Calculations on a surface Cu atom (bonded to 9 Cu, and to O of the adsorbate; 0.2 Å above the adsorbate-free surface's top heavy atom) beside intact adsorbed AlMe2(OiPr) on bare Cu(111) (coverage 0.67 per nm²) with r2SCAN ΔSCF on r2SCAN+rVV10 geometries (remark: its lab check passed, but had no case like this) yield a core-level Cu 2p3/2 binding energy (from the Fermi level, calibrated to one measured line) of 932.44 eV, a core-level Cu 2p3/2 binding-energy shift (relative to the substrate's own line) of -0.37 eV, an initial-state part of the Cu 2p3/2 shift (relative to the substrate's own line) of -0.26 eV and a final-state (screening) part of the Cu 2p3/2 shift (relative to the substrate's own line) of -0.11 eV.